Simulation summary

According to r2SCAN ΔSCF on r2SCAN+rVV10 geometries, a C atom (in C3H11HfO6Ti; bonded to 3 H and O; one of 3 alike) of the adsorbed product of the step Hf-O-H* + Ti(OMe)4 → Hf-O-Ti(OMe)3* + MeOH (earlier: HfCl4 binds at O-H and loses Cl as HCl, then H2O replaces the grafted group's Cl with OH, releasing HCl (three times)) on hydroxylated α-cristobalite SiO2(101) (single silanols, 4.9 OH/nm²) (coverage 0.61 per nm²) (remark: not checked against measurements; the product may have lower forms) has a core-level C 1s binding-energy shift (relative to C bonded to 3 H and O in gaseous Ti(OMe)4) of 0.63 eV, an initial-state part of the C 1s shift (relative to C bonded to 3 H and O in gaseous Ti(OMe)4) of 1.06 eV and a final-state (screening) part of the C 1s shift (relative to C bonded to 3 H and O in gaseous Ti(OMe)4) of -0.43 eV. At the LAK on r2SCAN geometries level, an H atom (neighbours Zn at 1.74 Å (which has 4 O), In at 2.12 Å (4 O); nearest O at 2.25 and 2.40 Å; H at 2.13 Å) with the most spin in its sphere at an O vacancy holding two H (charge +1; as two H on metals; the missing O was bonded to 2 In, 1 Ga and 1 Zn; nearest metals In at 2.1 Å, Zn at 2.2 Å, Ga at 2.3 Å, In at 2.7 Å and Zn at 3.1 Å) in InGaZnO4 in the amorphous state (remark: a learned potential made the glass; the structure isn't a minimum in HSE06; this form is never the stable one in HSE06) shows an A_iso(¹H) of 854 MHz, a weakest principal hyperfine coupling to the hydrogen-1 nucleus of 851 MHz, a ¹H A-tensor principal value (middle by absolute value) of 853 MHz and an A_max(¹H) (hyperfine principal value of largest magnitude) of 858 MHz.